crystal, space group, case, theory, remark, result
antiperovskite Sc3BIn, -, -, DFT-LDA, -, electronic density of states near the Fermi level (within about 0.4 eV) 1.081 states/eV per atom
hexagonal Ni3GaSi2, P6/mmm, -, HSE, doubtful: it includes the strain energy of another functional's geometry, E_f -0.5 eV atom⁻¹
trigonal Ti5VC3N3, P3m1, -, PET-MAD-S 1.6 (machine-learned potential), without LO-TO splitting, highest optical phonon frequency at Γ 683 cm^-1
monoclinic Cs2TlInI4, P2/m, -, r²SCAN, without LO-TO splitting, highest optical phonon frequency at Γ 69 cm^-1
tetragonal Ti2NiPd5, I4/mmm, -, GGA-PBEsol, -, average volume per atom 14 Å³ per atom
rhombohedral Cd3Zn2S4Te, R3m, -, GGA-PBEsol, without LO-TO splitting, highest optical phonon frequency at Γ 324 cm^-1
In2Al2P3As, Cmm2, -, mBEEF, -, average volume per atom 24 Å³ per atom
triclinic Nb2TiSnS8, P-1, -, r2SCAN+D3(BJ), -, average nearest-neighbor distance around Ti (CN = 6) 2.454 Å
tetragonal Ti4Mo, I4/m, -, HSE, -, electronic density of states near the Fermi level (within about 0.2 eV) 1.062 states/eV per atom
trigonal CsCdYF6, P312, on the lattice of RbCdYF6, GGA-PBEsol, -, calculated direct band gap 5.171 eV
tetragonal MgZr2Si, P4/mmm, -, WC, -, electronic density of states near the Fermi level (within about 0.2 eV) 0.888 states/eV per atom; mean magnitude of the group velocity on the Fermi surface 3.587 10⁵ m/s
rhombohedral BaSrPdAl, R3m, -, r²SCAN, -, ρph(300 K) in the ab plane 56.00 μΩ-cm; e-ph resistivity at 300 K (I ∥ c) 160.6 μΩ-cm; EPC constant λ 0.543; electronic MFP λe (T = 300 K) 3.065 nm
monoclinic Ta10NiPt, C2/m, -, DFT-LDA, doubtful: it includes the strain energy of another functional's geometry, ΔH_mix relative to Ta5Pt (Cmmm) and Ta5Ni (Cmmm) 0.273 meV per atom
trigonal SrIr2O6, P-31m, -, vdW-DF2, -, electronic density of states near the Fermi level (within about 0.2 eV) 0.813 states/eV per atom; DOS spin polarization near EF 20.20 %; maximum atom-resolved spin moment 0.392 μ_B
HfCu4ZnAl2, P4/mmm, -, DFT-LDA, -, electronic density of states near the Fermi level (within about 0.2 eV) 0.302 states/eV per atom
tetragonal SrZrPd2, P4/mmm, -, PBEsol+SOC, doubtful, mean magnitude of the group velocity on the Fermi surface 3.928 10⁵ m/s